1. UAs (Pm-3m): DFT (PBEsol) density 12.68 g/cm³, mean distance to the nearest neighbour 2.986 Å, lattice constant a 3.448 Å, mean distance from the As site to its 8 nearest neighbours 2.986 Å [experiment: UAs (NaCl type, Fm-3m): density 10.81 g/cm³]
2. MgTlO₆Br (No. 163): SCAN (remark: doubtful: it includes the strain energy of another functional's geometry) energy relative to the P312 order -17.73 meV/atom
3. InZnVF6 (P312), no spin: WC (remark: doubtful: it includes the strain energy of another functional's geometry) energy relative to the ferromagnetic start 962.4 meV per V atom
4. Na₄HClBr₂ (No. 10): DD-RSH-CAM computed band gap 6.43 eV
5. MnSe (No. 164), under biaxial strain of -2% in the (0001) plane: rev-vdW-DF2 largest spin moment on one atom 3.495 μB, median energy of the optical transitions 2.804 eV, energy relative to the unstrained cell 4.034 meV/atom, mean in-plane stress, positive in tension -1.409 GPa
6. WRh₃ (No. 194): r2SCAN meta-GGA (remark: doubtful: two programs disagree under PBEsol) refractive index at 589 nm 5.669, extinction coefficient at 193 nm 2.562
7. Ag₃CuS₂ (No. 88): PBEsol+D3(BJ) (remark: doubtful: it includes the strain energy of another functional's geometry) energy of formation -0.02 eV per atom
8. CsMnVF₆ (No. 163): r2SCAN meta-GGA energy of formation -3.11 eV per atom
9. Ag₂SbGaSe₄ (No. 39): DFT (PBEsol) (remark: doubtful) mean electron mass 0.47 electron masses
10. SrVAsO₆ (No. 149): DFT (PBEsol) mean electron mass 0.95 electron masses
11. Zn₃InAlSe₆ (No. 146), under biaxial strain of -1.5% in the (0001) plane: MVS mean electron mass 0.23 electron masses
12. Ba₂NiCuAs₂ (No. 187), constrained to the Sr₂NiCuAs₂ lattice: DFT (PBEsol) density of states within about 0.2 eV of the Fermi level 0.594 states/eV per atom
13. Pt₂AgIn₄ (No. 166): BEEF-vdW energy of formation -0.30 eV per atom
14. NiAg₂CuSn₄ (No. 12): DFT (PBEsol) density of states within about 0.2 eV of the Fermi level 0.353 states/eV per atom, shear modulus (Hill average) 35.26 GPa, Young's modulus (Hill average) 93.34 GPa, Poisson's ratio (Hill average) 0.324, longitudinal speed of sound in a polycrystal 3.984 km/s, transverse speed of sound in a polycrystal 2.034 km/s
15. Lu₆PdIn₂ (No. 189): DFT (PBEsol) energy of formation -0.42 eV per atom
16. Cu₄Zn₂SnGeSe₈ (No. 5), under 1.5 GPa: HSE06 hybrid DFT shortest distance from Ge to its first shell of neighbours 2.390 Å, longest distance from Ge to its first shell of neighbours 2.390 Å